Calculations on a neutral Ga atom on Al's site in bare AlAs(001)-c(4×4) (β structure) (1.28 nm² supercell) with r2SCAN+rVV10 yield a ⟨d(Ga–host)⟩ for Ga in atomic layer 3 of 2.41 Å, a mean host–Ga bond length, layer 5 of 2.45 Å, a mean length of the Ga atom's bonds to the host (in the seventh atomic layer) of 2.46 Å and a mean Ga–host bond length in the ninth atomic layer of 2.46 Å.